Calculated properties

| compound | symmetry | system | theory | remark | result |
|---|---|---|---|---|---|
| Ti(CH3)2Cp2 adsorbed on Si-terminated C54-TiSi2(111) precovered with 17.6 Ti per nm² | - | supercell area of 1.82 nm² | optB88-vdW//rev-vdW-DF2 | the same calculation in rev-vdW-DF2 missed its lab check on clean surfaces; the program warned about an electronic state; it may split as it lands; it binds differently on the clean surface | ΔΔE_ads vs. clean surface (positive = weaker binding) -2.00 eV |
| Rh(hfac) adsorbed on Rh(211) | - | hfac: hexafluoroacetylacetonate | rev-vdW-DF2 | - | net Bader charge of the adsorbate -0.51 e; Δφ on adsorption at 1.78 nm² per adsorbate 0.20 eV; upper end of the adsorbate's harmonic vibrational spectrum 3093 cm⁻¹ |
| thermal ALD of Al₃Ti on Al-terminated Al₃Ti(110) using Ti(C₆H₆)₂ and then Al(CH₃)₃ | - | doses: 10 Pa for 2 s then 100 Pa for 10 s, with 5 s purges | a mean-field microkinetic model on optB88-vdW//rev-vdW-DF2 (worse than guessing on published processes) | this model missed its lab check; the model has no sink for the precursor's carbon, so any that stays limits growth; saturation is unsure, as dense layers rebuild the surface; the cycles deposit an excess of the co-reactant's metal, with solid C favoured; the co-reactant alone keeps depositing its own metal | net growth per cycle (GPC) of Al at 400 °C 2.5 atoms/nm²; net growth per cycle (GPC) of Ti at 400 °C 0.00 atoms/nm² |
| solid Cr(C5H4Me)2 | - | crystalline molecular solid, P21/c symmetry, primitive-cell Z = 4 | rev-vdW-DF2 | - | mean Cr–C bond distance 2.150 Å; minimum intermolecular C–H distance 2.66 Å; smallest intermolecular H–H separation 2.23 Å; smallest intermolecular C–C separation 3.46 Å; minimum intermolecular Cr–C distance 4.40 Å |
| amorphous phase of In-Ga-Zn-O with 5:1:6 cation stoichiometry | - | O atom (bonded to 2 In and 2 Zn; 3.28 Å from the defect) at an O vacancy (charge 0; the missing O was bonded to 3 In and 1 Zn; nearest metals In at 1.5 Å, Zn at 1.8 Å, In at 2.3 Å, In at 2.9 Å and Zn at 3.3 Å) | LAK on r²SCAN geometries | such values missed their lab check; a learned potential made the glass | C_Q(¹⁷O) -2.09 MHz |
| (CH₃)₃CN on Si-terminated tetragonal MoSi₂(112) in the presence of preadsorbed nitrogen (7.3 × 10¹⁴ atoms/cm²) | - | supercell area of 1.24 nm² | rev-vdW-DF2 | the surface itself rearranges; an adsorbed state may be short-lived; the layer has a lower arrangement that the search missed; may include a further rebuilding of the surface | shortest adsorbate-to-substrate N–Si bond distance 1.78 Å; longest C–C bond in the adsorbed species 1.54 Å; C-N bond length of the adsorbed species 1.49 Å |
| gas-phase dissociative electron attachment e⁻ + AsH(NMe2) → AsH + NMe2⁻ | - | - | r²SCAN-D4//ωB97X-D3(BJ) | not checked against measurements | thermochemical threshold at 0 K 1.82 eV |
| the gas-phase dissociative ionization e⁻ + Si(allyl)H3 → Si(allyl)H2 + H⁺ + 2 e⁻ | - | - | PBE0-D3(BJ)//ωB97X-D3(BJ) | not checked against measurements | thermochemical threshold at 0 K 17.32 eV |
| clean Ru(0001) | - | surface Ru atom (bonded to 9 Ru, and to C of the adsorbate; level with the adsorbate-free surface's top heavy atom; one of 6 alike) beside reacted GaMe3 (split into CH3Ga (on Ru) and 2 × CH3 (on Ru)), surface coverage 0.99 nm⁻² | RPBE ΔSCF on r²SCAN+rVV10 geometries | its lab check passed, but had no case like this; other products may be lower | BE(Ru 3d5/2) relative to the Fermi edge with single-line experimental calibration 279.79 eV; Ru 3d5/2 binding energy shift relative to the substrate peak -0.20 eV |
| bare cubic TaN(100), distorted | - | reaction H2 → H* + H* (on the surface's metal atoms), surface cell area 1.54 nm² | RPBE//r²SCAN+rVV10 | not checked against measurements; a structure isn't fully relaxed; its electronic state is in doubt; the ideal slab's distortion is peculiar to this cell | energy change of reaction from isolated reactants to adsorbed products -0.67 eV |
| O–Rh pair (neutral atoms, isolated) | - | collision: head-on, energy: CM frame, electronic state: lowest found | scalar-relativistic CCSD(T) | not checked against measurements | classical turning point at 1 eV 1.338 Å; classical turning point at 3 eV 1.294 Å; classical turning point at 10 eV 1.191 Å; classical turning point at 30 eV 1.034 Å; classical turning point at 100 eV 0.826 Å; classical turning point at 300 eV 0.642 Å |
| RhSi (rhodium monosilicide) | #62 | Rh lattice sites left vacant at random, Rh-site fraction 12%, overall site fraction 6.0/100, no phonons, direction-averaged | LDA + Kubo-Greenwood on PBEsol geometries | not checked against measurements; the true value may be far higher, owing to localization; the host has few or slow carriers, so it may be off severalfold | residual (zero-temperature) resistivity 311 μΩ cm; residual resistivity per unit defect concentration 52 μΩ cm per % of sites |
| reaction TaCl₃Br₂(g) + e⁻ → TaCl₃Br⁻(g) + Br(g) | - | - | PBE0-D3(BJ)//ωB97X-D3(BJ) | not checked against measurements; a ground state's spin is unsure | thermochemical threshold at 0 K 1.09 eV |
| gas-phase formation of Cu(SiH₃) and HCl from CuCl and SiH₄ by silylation | - | - | ωB97M-V//ωB97X-D3(BJ) | not checked against measurements | ΔH of reaction at 298 K 65.7 kJ mol⁻¹; molar Gibbs energy change on reaction at 100 °C and a pressure of 1 bar 62.1 kJ mol⁻¹; molar Gibbs energy change on reaction at 200 °C and a pressure of 1 bar 60.9 kJ mol⁻¹; molar Gibbs energy change on reaction at 300 °C and a pressure of 1 bar 59.5 kJ mol⁻¹; molar Gibbs energy change on reaction at 400 °C and a pressure of 1 bar 58.1 kJ mol⁻¹ |
| amorphous Y2Si2O7 | - | reaction Si-O + H2O → Si-OH + H-O of one molecule with one Si-O bond, mean over 2 typical bonds | rev-vdW-DF2 on r²SCAN+rVV10 geometries | barely checked against measurements; a learned potential made the glass; probably about 0.2 eV too low, to judge by coupled cluster on molecules; the search is unsure in glasses with a metal; many such bonds gave no path; the molecule may have easier ways to react; includes the molecule's move from another atom, where it may react more easily; at some sites a higher saddle may lie on the way | activation energy relative to the molecule's lowest-energy state next to the bond 1.02 eV |
| diamond cubic elemental silicon | #227 | C interstitial defect, charge 0, C2v symmetry, local vibrational mode: the 2nd highest of 2, mainly a stretch of Si-C | r2SCAN meta-GGA | - | fractional contribution of the defect's carbon atom to the kinetic energy of the mode 0.74; fraction of the mode's kinetic energy on a Si atom 1.73 Å from the defect's C atom 0.23; fraction of the mode's kinetic energy on a Si atom 1.81 Å from the defect's C atom 0.02; angle of the mode eigenvector to a ⟨100⟩ axis at the defect's carbon atom 20 degrees |
| HfCl₂(H₂O)₅²⁺ (aq) | - | distorted pentagonal bipyramidal, singlet | B3LYP-D4/C-PCM with no outer waters | - | length of the O–H bond to the most positive H atom 0.973 Å; zero-point vibrational energy (ZPVE) 332.0 kJ mol⁻¹; Hf coordination number 7 |
| a 2-atom Ir cluster on hydroxylated α-Al2O3(0001), with 15.3 bridging OH per nm² | - | lowest form found, unreacted with the surface | r²SCAN+rVV10 | this method missed its lab check | average adatom–adatom binding energy per atom of the cluster, isolated-adatom reference (positive = attractive) 1.64 eV; detachment energy of one atom to an isolated adatom 3.28 eV; formation energy per atom with respect to bulk metal 4.54 eV; average energy per atom needed to remove all atoms of the cluster from the surface to vacuum as free atoms 3.04 eV |
| wurtzite CoO(0001) with 5.7 bridging OH per nm² (a model of cobalt's native oxide) versus amorphous SiO2 with 4.1 OH per nm² | - | initial uptake of tricarbonyl(trimethylenemethane)ruthenium after the inhibitor acetic acid (100 Pa; a layer with a one-molecule gap in each cell wherever it stays), p_precursor = 10 Pa | transition-state theory on r²SCAN+rVV10 (no better than guessing on published processes) | this method missed its lab check on sticking probabilities; first steps on ideal surfaces, not a film's selectivity; one patch of a glass that a learned potential made; the limits are for a further step that takes 1 s or no time; the reference surface relaxed to a lower form; the slab has a lower form; this approach missed its lab check on selectivity; uptake on oxidised Co may be too high | lower limit of the base-10 logarithm of the rate of uptake on oxidised Co relative to that on SiO₂ at 250 °C -0.9; upper estimate of the log10 relative uptake rate, surface-oxidized Co versus SiO₂, at 250 °C 1.4 |
| gas-phase ion-pair formation e⁻ + AlMeI → AlMe⁺ + I⁻ + e⁻ | - | - | CCSD(T)//ωB97X-D3(BJ) | not checked against measurements | thermochemical threshold at 0 K 6.97 eV |
| gaseous InMe(dmp) | - | name: (3-dimethylaminopropyl)(methyl)indium | ωB97M-V//ωB97X-D3(BJ) | - | proportion of In 5p character in the vertically ionised molecular orbital 44 %; proportion of In 5s character in the vertically ionised molecular orbital 24 %; proportion of C 2p character in the vertically ionised molecular orbital 17 %; proportion of H 1s character in the vertically ionised molecular orbital 4 %; contribution from outside the free atoms' occupied shells to the orbital emptied by vertical ionisation 7 %; root-mean-square orbital radius r_rms of the electron removed by vertical ionization 2.0 Å |
| 2H-tungsten disulphide | - | Zn-on-W substitution | DD-RSH-CAM | - | most positive stable charge state 0.00 e |
| layered perovskite Sr₂TiO₄ (Ruddlesden-Popper type) with Ca occupying 1 of the Sr sites in every 4 formula units | - | stress-free, space group Cm, the ideal Ruddlesden-Popper cell's axes a ≤ b | DFT-LDA | not checked against measurements | length of lattice vector a 3.831 Å; b-axis length 3.833 Å; c-axis length 12.278 Å; formula-unit volume 90.14 Å3; average cation–anion–cation bond angle between linked octahedra 177.2 degrees; largest deviation of α, β or γ from 90° 0.1 degrees |
| gaseous HfI4 | - | name: hafnium tetraiodide | ωB97X-D3(BJ) | - | net Hirshfeld charge on the Hf atom 0.39 e; Hirshfeld partial charge on each iodine atom -0.10 e |